First-principles data

compound  system  theory  remark  result
α-quartz SiO2(0001) with 9.7 geminal silanols per nm²  ordered monolayer of the silanetriol C6H3F5O3Si (O-H* + R-Si(OH)3 → O-Si(OH)2R* + H2O, R = pentafluorophenyl), 3.25 molecules per nm², 2 per cell  rev-vdW-DF2  this kind of calculation missed its lab check; the silanes aren't cross-linked; includes a rearrangement of the surface  film thickness from the topmost atom of the uncoated substrate to the topmost atom of the monolayer, ignoring hydrogen 6.7 Å
hydroxylated (-111) face of monoclinic-phase HfO2 bearing 2.3 terminal and 2.3 bridging OH groups per square nanometer  O atom (bonded to N, and to Hf of the surface) of intact adsorbed Co(CO)3(NO), coverage 0.76 per nm²  PBEsol ΔSCF on r2SCAN+rVV10 geometries  its lab check passed, but had no case like this; a bond of the surface opens  O 1s binding energy (referenced to the vacuum level of the adsorbate-free surface, calibrated to one measured line) 537.98 eV; oxygen 1s core-electron binding energy shift (ΔCEBE) from the same level in the substrate 2.63 eV